r²SCAN on r²SCAN+rVV10 geometries run on Ru(0001)-p(2×2)-O (θ = 1/4, hcp sites), Cl atom (bonded to 3 Ru of the surface) of reacted BCl3 (split into BCl2 (on O and Ru) and Cl (on Ru)), adsorbed at an areal density of 0.99/nm² (remark: other products may be lower) finished: ground-state q_Bader(Cl) = -0.45 e, q_Bader(Cl) with the core hole (hole charge included) = -0.01 e, Bader electron gain ΔN of the adsorbate in response to core ionization (overestimates the transferred charge) = 0.59
r²SCAN on r²SCAN+rVV10 geometries run on pristine Ir(111), Cl atom (in Cl3Ge; bonded to Ge, and to Ir of the surface; one of 2 alike) of reacted GeCl4 (split into Cl3Ge (on Ir) and Cl (on Ir)), adsorbed at an areal density of 0.98/nm² (remark: other products may be lower) finished: ground-state q_Bader(Cl) = -0.47 e, q_Bader(Cl) with the core hole (hole charge included) = 0.02 e, Bader electron gain ΔN of the adsorbate in response to core ionization (overestimates the transferred charge) = 0.65
r²SCAN on r²SCAN+rVV10 geometries run on clean RuAl(110) surface, Cl atom (in ClSi; bonded to Si) of reacted Si2Cl6 (split into Cl3Si2 (on Ru) and 3 × Cl (on Al and Ru)), adsorbed at an areal density of 1.00/nm² (remark: other products may be lower) finished: ground-state q_Bader(Cl) = -0.73 e, q_Bader(Cl) with the core hole (hole charge included) = -0.06 e, Bader electron gain ΔN of the adsorbate in response to core ionization (overestimates the transferred charge) = 1.01
r²SCAN on r²SCAN+rVV10 geometries run on bare Rh(111), Cl atom (bonded to 3 Rh of the surface) of the adsorbed product of the step HfCl4 → HfCl3* + Cl*, coverage 1.01 per nm² (remark: the product may have lower forms) finished: ground-state q_Bader(Cl) = -0.39 e, q_Bader(Cl) with the core hole (hole charge included) = 0.00 e, Bader electron gain ΔN of the adsorbate in response to core ionization (overestimates the transferred charge) = 0.66
r²SCAN on r²SCAN+rVV10 geometries run on Si(111):F with a single F on every topmost Si atom, Cl atom (in Cl3Hf; bonded to Hf; one of 3 alike) of reacted HfCl4 (split into Cl3FHf (with F from the slab, on F) and Cl (on Si)), adsorbed at an areal density of 0.87/nm² (remark: an idealized termination; other products may be lower) finished: ground-state q_Bader(Cl) = -0.57 e, q_Bader(Cl) with the core hole (hole charge included) = 0.13 e, Bader electron gain ΔN of the adsorbate in response to core ionization (overestimates the transferred charge) = 0.14
r²SCAN on r²SCAN+rVV10 geometries run on bare alpha-Al2O3 (0001), Cl atom (bonded to Mo; one of 2 alike) of intact adsorbed MoOCl4, adsorbed at an areal density of 0.73/nm² (remark: partly dissociated, with a bond stretched by over 18%; a bond of the surface opens; less sure, as electrons probably drifted into a level that the hole pulls down; a charge-transfer final state, so the main line may lie higher) finished: q_Bader(Cl) with the core hole (hole charge included) = 0.12 e, Bader electron gain ΔN of the adsorbate in response to core ionization (overestimates the transferred charge) = 0.42
r²SCAN on r²SCAN+rVV10 geometries run on α-cristobalite SiO2(101) with 4.9 single silanols per nm², Cl atom (in Cl3H2MoN; bonded to Mo; one of 2 alike) of the adsorbed product of the step O-MoCl4* + NH3 → O-MoCl3(NH2)* + HCl (earlier: MoCl5 binds at O-H and loses Cl as HCl), coverage 0.61 per nm² (remark: the product may have lower forms) finished: ground-state q_Bader(Cl) = -0.47 e, q_Bader(Cl) with the core hole (hole charge included) = 0.11 e, Bader electron gain ΔN of the adsorbate in response to core ionization (overestimates the transferred charge) = 0.17
r²SCAN on r²SCAN+rVV10 geometries run on uncovered (111) face of CoSi2 with a terminal silicon–cobalt–silicon trilayer, Cl atom (in Cl5Si2; bonded to Si; one of 5 alike) of reacted Si2Cl6 (split into Cl5Si2 (on Co) and Cl (on Co and Si)), adsorbed at an areal density of 0.91/nm² (remark: other products may be lower) finished: ground-state q_Bader(Cl) = -0.72 e, initial-state ΔBE(Cl 2p3/2) range across like atoms (max − min) = 0.29 eV
r²SCAN on r²SCAN+rVV10 geometries run on a-HfO2 (6.7 OH/nm²), Cl atom (in ClOS; bonded to S; accepting an H bond from O) of reacted SOCl2 (split into ClO2S (with O from the slab, on Hf) and Cl (on Hf)), adsorbed at an areal density of 0.84/nm² (remark: one small patch, and a learned potential made the glass; other products may be lower) finished: ground-state q_Bader(Cl) = -0.46 e, q_Bader(Cl) with the core hole (hole charge included) = 0.12 e, Bader electron gain ΔN of the adsorbate in response to core ionization (overestimates the transferred charge) = 0.24
r²SCAN on r²SCAN+rVV10 geometries run on Mo(110), with half a layer of O in threefold hollows (2×1), Cl atom (bonded to Al) of intact adsorbed AlCl3, coverage 0.89 per nm² (remark: at best metastable, as a reacted form is lower) finished: ground-state q_Bader(Cl) = -0.79 e, q_Bader(Cl) with the core hole (hole charge included) = 0.01 e, Bader electron gain ΔN of the adsorbate in response to core ionization (overestimates the transferred charge) = 0.32
r²SCAN on r²SCAN+rVV10 geometries run on pristine Cu(111), Cl atom (bonded to Al, and to Cu of the surface; one of 2 alike) of intact adsorbed AlCl3, adsorbed at an areal density of 1.14/nm² finished: ground-state q_Bader(Cl) = -0.74 e, q_Bader(Cl) with the core hole (hole charge included) = -0.08 e, Bader electron gain ΔN of the adsorbate in response to core ionization (overestimates the transferred charge) = 0.60
r²SCAN on r²SCAN+rVV10 geometries run on bare W(110), Cl atom (bonded to 3 W of the surface) of reacted SiHCl3 (split into Cl2HSi (on W) and Cl (on W)), coverage 0.88 per nm² (remark: other products may be lower) finished: ground-state q_Bader(Cl) = -0.62 e, q_Bader(Cl) with the core hole (hole charge included) = -0.12 e, Bader electron gain ΔN of the adsorbate in response to core ionization (overestimates the transferred charge) = 0.55